{"formula": "Co", "sg": "P6_3/mmc", "case": "open [1-100] step on the (0001) surface, non-reconstructed (11-24) vicinal with single-height steps separating terraces of width 2.5 Å, per-step average over the alternating pair", "xc": "LDA on rescaled PBEsol geometries", "remark": "the same calculation in r2SCAN+rVV10 missed its lab check", "E_step per period along the step [meV]": 1013, "step line energy [meV/Å]": 240.6}
{"formula": "the reaction Ni(Cp)* → Ni(cyclo[CCHCHCHCH])* + H* on Ni(111)", "xc": "harmonic transition-state theory on optB88-vdW//rev-vdW-DF2", "remark": "the same calculation in rev-vdW-DF2 missed its lab check on barriers; the barrier may be too low, as DFT didn't follow the whole path", "base-10 logarithm of the forward reaction rate constant in s⁻¹ at 200 °C": 6.2, "base-10 logarithm of the forward reaction rate constant in s⁻¹ at 300 °C": 7.2, "base-10 logarithm of the forward reaction rate constant in s⁻¹ at 400 °C": 7.9, "log10 of the backward rate constant in site⁻¹ s⁻¹ at 300 °C and unit coverages": 8.3}
{"formula": "AlN (wurtzite), In content 4.17% of cation sites", "case": "single-domain, fully relaxed Al46In2N48 supercell, one special quasi-random structure", "xc": "DFT-PBEsol", "remark": "not checked against measurements", "piezoelectric stress constant e33 [C/m²]": 1.53, "piezoelectric stress constant e31 [C/m²]": -0.63, "piezoelectric stress constant e15 [C/m²]": -0.35, "e31,f piezoelectric coefficient of a substrate-clamped film [C/m²]": -1.10}
{"formula": "reaction of the F⁻ anion with Sn(OH)3–OSn(OH)3 (model compound for SnO2) that cleaves the Sn–O linkage in water", "case": "6 additional explicit H₂O, etchant at 1 mol L⁻¹, path starting with binding of the new group at the metal center", "xc": "PBE0-D3(BJ)/SMD//B3LYP-D4", "remark": "this method missed its lab check; no saddle was found, so a constrained structure stands in for it; includes the metal's uptake of water; the metal may hold too few waters; forms with a further bridge, which can be much lower, were left out", "G_rel of the 3rd TS (Sn-O bond-breaking step, T = 25 °C, zero at isolated reactants) [kJ/mol]": -51.3}